DFT results

[r2SCAN ΔSCF] amorphous indium-gallium oxide (1:5 In:Ga), Ga atom (with a share of the trapped electrons; neighbours O at 1.89, 1.89 and 1.91 Å; nearest metal In at 2.58 Å; 3.81 Å from the defect) at an O vacancy holding one H (charge -1; as H on metal; the missing O was bonded to 3 Ga; nearest metals Ga at 1.7 Å, Ga at 1.8 Å, Ga at 2.2 Å, In at 3.2 Å and Ga at 3.4 Å) (remark: not checked against measurements; a learned potential made the glass; metals trap two of the electrons, and in HSE06 such forms are almost never as stable as charge +1; without the cell's charged background, about 0.2 eV higher per unit of positive charge): Ga 2p XPS binding energy shift vs. the mean over Ga atoms in the defect-free film = -0.92 eV